the study of adsorption in BEEF-vdW (on RPBE's structures) gives the (001) facet of niobium disilicide (NbSi2) (space group C222, no. 21) (slab: large) a BEEF-vdW error estimate for E_ads(F) of 0.25 eV.